DFT results

| Formula | Symmetry | Case | Method | Remark | Result |
|---|---|---|---|---|---|
| cubic TaCoNiTi | F-43m, cubic | - | BLYP | - | DOS near EF (about ±0.2 eV) 1.259 states/eV per atom; mean magnitude of the group velocity on the Fermi surface 2.700 10⁵ m/s; spin polarisation in the vicinity of the Fermi level 16.33 %; maximum local spin moment 0.929 Bohr magnetons |
| tetragonal MoW₇ | P4/mmm, tetragonal | - | LAK | - | DOS near EF (about ±0.2 eV) 0.390 states/eV per atom |
| YbCo2Ga2 | I4/mmm | -3% biaxial strain in the (001) plane, other dimensions held | GGA-PBEsol | doubtful: the average over energy may be far from the value at the Fermi level itself, and can even change the other way | DOS near EF (about ±0.2 eV) 1.842 states/eV per atom |
| monoclinic WMo₆ | C2/m, monoclinic | under biaxial strain of -0.8% in the (001) plane | r²SCAN | - | DOS near EF (about ±0.2 eV) 0.565 states/eV per atom; energy relative to the unstrained structure 2.928 meV/atom; direction-averaged in-plane stress σip (positive for tension) -3.546 GPa |
| Mo₂GaC MAX phase | P6₃/mmc, hexagonal | -0.75% axial strain in the [11-20] direction | TM | doubtful: the cell isn't fully relaxed | DOS near EF (about ±0.2 eV) 0.561 states/eV per atom; energy relative to the unstrained structure 0.500 meV/atom; stress along the uniaxial loading direction (positive for tension) -1.386 GPa |
| NiVGe | I4/mmm | - | GGA-PBEsol | - | DOS near EF (about ±0.2 eV) 0.976 states/eV per atom |
| VRe | Imma | - | HSE | - | DOS near EF (about ±0.2 eV) 0.363 states/eV per atom; mean magnitude of the group velocity on the Fermi surface 6.820 10⁵ m/s |
| rhombohedral Hf₂Mn₃Fe | R-3m, rhombohedral | - | GGA-PBEsol | - | DOS near EF (about ±0.2 eV) 0.955 states/eV per atom; spin polarisation in the vicinity of the Fermi level 7.02 %; maximum local spin moment 1.465 Bohr magnetons |
| Mg2NiGaO6 | R3 | -1% biaxial strain in the (0001) plane | GAM | - | DOS near EF (about ±0.2 eV) 0.559 states/eV per atom; spin polarisation in the vicinity of the Fermi level -87.21 %; maximum local spin moment 0.205 Bohr magnetons |
| tetragonal Zr₂CoPtCu₂Al₂ | P-4m2, tetragonal | - | r²SCAN | - | DOS near EF (about ±0.2 eV) 0.620 states/eV per atom |
| hexagonal Ti₂TaC | P6₃/mmc, hexagonal | - | optB88-vdW | - | DOS near EF (about ±0.2 eV) 0.954 states/eV per atom |
| monoclinic WMoP₂Sb₂ | Cm, monoclinic | - | r²SCAN | - | DOS near EF (about ±0.2 eV) 0.188 states/eV per atom |
| LiAl2B6 | P6/mmm | - | GGA-PBEsol | - | DOS near EF (about ±0.2 eV) 0.167 states/eV per atom |
| orthorhombic ZrNb₃MoN₅ | Imm2, orthorhombic | - | r²SCAN | - | DOS near EF (about ±0.2 eV) 0.322 states/eV per atom |
| rhombohedral Nb₃Sb₂ | R-3m, rhombohedral | - | LDA+SOC | - | DOS near EF (about ±0.2 eV) 0.682 states/eV per atom |
| rhombohedral AgCrTe₂ | R-3m, rhombohedral | - | LDA | - | DOS near EF (about ±0.2 eV) 0.175 states/eV per atom; mean magnitude of the group velocity on the Fermi surface 3.102 10⁵ m/s; spin polarisation in the vicinity of the Fermi level 67.74 %; maximum local spin moment 3.024 Bohr magnetons |